Simulation summary

In2MnFeO6 (P-6m2, hexagonal), (0001) plane strained biaxially by +1.5%
functional: DFT-PBEsol
density of states within about 0.2 eV of the Fermi level: 0.208 states/eV per atom
spin polarisation near the Fermi level: 13.90 %
largest spin moment on one atom: 3.888 μB
energy relative to the unstrained cell: 4.365 meV/atom
mean in-plane stress, positive in tension: 4.053 GPa